First-principles data

Formula	Symmetry	Case	Functional	Result
zinc-blende Ge0.5Si0.5	-	In incorporated on the Ge sublattice (InGe), defect formation energy minimized over growth conditions	r2SCAN with HSE06 band edges	formation energy (charge 0, Fermi level at VBM) 1.50 eV; formation energy (charge -1, Fermi level at VBM) 1.65 eV
PtVTe4	P2/m, monoclinic	-	r2SCAN+rVV10	monolayer thickness excluding van der Waals radii 3.26 Å; layer-to-layer distance in the crystal 5.76 Å; shortest interlayer contact 3.61 Å
InAsS3	Cmc2_1, orthorhombic	-	HSE06	calculated electronic band gap of a single layer 1.67 eV
Al4C2SeS	I-4, tetragonal	F incorporated on the Se sublattice (FSe)	r2SCAN with HSE06 band edges	(+1/0) CTL above the VBM 2.24 eV; (+1/0) CTL below the CBM 0.04 eV
α-Li3BO3	-	excess electron self-trapped as a small polaron	r²SCAN	stabilisation energy of the self-trapped state 1.02 eV; trap level below the conduction band edge 3.55 eV; strain energy of the distorted lattice 2.53 eV; hopping energy barrier E_hop 0.89 eV
CsNiBr3	P6_3/mmc, hexagonal	(10-11) surface plane, terminated by 0.5 Br (out of 2 Br) over half a plane of Ni, 1.5 Br (out of 2 Br) and CsBr	r2SCAN+U+rVV10	E − E_VBM of occupied surface states 0.35 eV; unoccupied surface-state position below the conduction band edge 0.26 eV; tensile surface stress τ averaged over in-plane directions 0.1 N/m
NiCr2Se4	C2/m, monoclinic	(20-1) surface plane, terminated by Se over Cr, from the bulk band edges	HSE06	electron affinity 4.7 eV
Mg2TaN3	C2/c, monoclinic	(100) surface plane, terminated by MgN over TaN, from the bulk band edges	r²SCAN	electron affinity 2.0 eV